With DD-RSH-CAM, we obtain for Feᵢ in wurtzite CdS [#186] (remark: the guest may have taken a host atom's site) a r_min(Fe–S), charge state q = +3 of 2.27 angstrom. With DFT-HSE06, we obtain for Fe interstitial inside the layer of free-standing monolayer 2H-MoS₂ (remark: the same atoms are lower as another defect; such sites, shapes and spins missed their lab check) a separation between the Fe atom and its closest neighbour, S, for q = 0 of 2.14 angstrom and a Bader charge on Fe (q = 0) of 0.69 e.